Computed values

* strontium yttrium iridium oxide (Sr3YIrO6) (space group R-3c, No. 167): HSE theoretical least direct gap 3.91 eV, theoretical band gap with spin-orbit coupling 3.68 eV, theoretical least direct gap with spin-orbit coupling 3.75 eV
* nickel palladium arsenide (NiPd3As2) (space group Ibam, No. 72): r²SCAN permittivity at 633 nm (ε1) -0.66, permittivity at 633 nm (ε2) 14